Q: What does PBEsol give for MgZn3S2Te2 [C2] (+0.8% uniaxial strain along [100]) (remark: without LO-TO splitting)?
A: The top optical phonon is 349 cm-1.

Q: What does PBEsol give for monoclinic Ag₂B₂Te₃Se [C2, no. 5]?
A: The mean electron mass is 0.22 m_e.

Q: What does rev-vdW-DF2 give for trigonal Pt₂SSe₂Te [P3m1, no. 156]?
A: The energy of formation is -0.33 eV/atom.

Q: What does HSE06 give for trigonal RuCoPbO₆ [P312, no. 149] (at p = 4 GPa) (remark: doubtful)?
A: The theoretical band gap is 1.14 eV.